1. CaPtO$_3$ (R-3, #148): r2SCAN platinum 5d occupation number per atom 7.6, centroid of the occupied Pt 5d PDOS (E$_{VBM}$ = 0) -3.65 eV, oxygen 2p occupation number per atom 5.0, centroid of the occupied O 2p PDOS (E$_{VBM}$ = 0) -3.47 eV
2. RhPoCl (C2/m, #12): r2SCAN+rVV10 shifted to the HSE06 gap n(589 nm) at 57° from the a axis 3.97, b-axis refractive index at 589 nm 4.26, 589 nm refractive index for polarization 27° off the c-axis 5.07
3. RbSmO2 (R-3m): r2SCAN shifted to the HSE06 gap ordinary index n$_o$ at 589 nm (E ⊥ c) 1.91, index of refraction for c-polarized light (589 nm) 1.83
4. BaIr$_2$AsP (I4mm, #107): r2SCAN modulus of rigidity 52.0 GPa, tensile modulus 133 GPa, Poisson's ratio ν 0.28, calculated density 10 g/cm³, B 94.1 GPa, Ranganathan–Ostoja-Starzewski anisotropy index 1.5